Cs2RbTaO8 (I-42m, no. 121), N_O defect (7-fold site), 1 of 16 replaced by DFT (LDA) → unit-cell parameter a 7.219 Å, c-axis length 7.734 Å, mean shortest interatomic distance from the doping site 1.355 Å, change in cell volume per atom 0.803 %